Crystal	Symmetry	System	Functional	Remark	Result
LaPtAlSi₂(100) surface	#107	thickness t = 8.7 Å	r2SCAN+SOC	-	DOS within ~0.2 eV of EF 0.404 states/eV per atom
La₂Pt₂Au(101) surface	#127	thickness t = 12.1 Å	vdW-DF2	doubtful	DOS within ~0.2 eV of EF 0.612 states/eV per atom
NbWGe₄(100) surface	#12	thickness t = 12.5 Å	optB86b-vdW	-	DOS within ~0.2 eV of EF 0.586 states/eV per atom
Ru₂CoAl₂	#139	-	HISS	-	DOS within ~0.2 eV of EF 0.215 states/eV per atom; spin polarization near the Fermi level 16.08 %; maximum site-projected spin moment 2.466 Bohr magnetons
YZn₂Ge₂	#63	-	mBEEF	-	DOS within ~0.2 eV of EF 0.276 states/eV per atom
Ru4GeSi3	P4/mmm	(110) surface, 8.3 Å film	HSE06	-	DOS within ~0.2 eV of EF 0.307 states/eV per atom
CuTeSe(001) surface	#198	thickness t = 12.6 Å	PBEsol	-	DOS within ~0.2 eV of EF 0.646 states/eV per atom
MgPdF₄	-	(010) slab, thickness ≈ 13 Å, indexed as {110} in the underlying tetragonal cell	HSE06	-	DOS within ~0.2 eV of EF 0.256 states/eV per atom
V₂Mo	-	(110) slab, ca. 11 Å thick, outermost vanadium exchanged for germanium	HSE12s	-	DOS within ~0.2 eV of EF 0.487 states/eV per atom
MnPt2Al	-	(110) film, about 12 Å thick, with Ga for the outermost Al	r2SCAN	-	DOS within ~0.2 eV of EF 0.333 states/eV per atom; spin polarization near the Fermi level -6.62 %; maximum site-projected spin moment 4.470 Bohr magnetons
ordered MoGe₀.₅Si₁.₅	#99	-	rev-vdW-DF2	-	DOS within ~0.2 eV of EF 0.098 states/eV per atom
CaNiRuGe₂(100) surface	#119	thickness t = 6.0 Å	vdW-DF3-opt2	-	DOS within ~0.2 eV of EF 0.696 states/eV per atom